Calculated properties

stannite Cu₂CdSnSe₄, Sn-site Ge, 1 in 4 | r2SCAN+D3(BJ)-ATM | substitution energy 0.33 eV